crystal; symmetry; case; theory; result
Bi₃Sc₄Te; No. 65; (010) surface plane; GGA-PBEsol; surface formation energy 0.54 J m⁻²
CuIr₂La₆; No. 162; -; r²SCAN; mean atomic volume 34.2 Å3/atom